* K2CuAgHf2S6 (Amm2): vdW-DF-C09 (remark: doubtful: it includes the strain energy of another functional's geometry) formation energy referenced to the Cmcm phases of KCuHfS3 and KAgHfS3 2.193 meV/atom